First-principles data

CoPt2NiAl4 [Amm2] (+4.5% biaxial strain in the (001) plane) was studied in PBE, where its calculated E_gap equals 0.0 eV. Within HSE06, Janus SnSSe [#156] is found to have a calculated smallest valence-to-conduction band gap at the same k-point of 1.842 eV. Within HSE06@PBE, Sr2H2ClBr [#99] is found to have a calculated E_gap of 5.1 eV. Within PBE, MgTlH3 [#221] (biaxial ε_∥ = +2%, (110) plane) is found to have an E(ε) − E(0) of 2.602 meV atom⁻¹ and a mean in-plane stress σ_∥ (positive = tensile) of 1.703 GPa.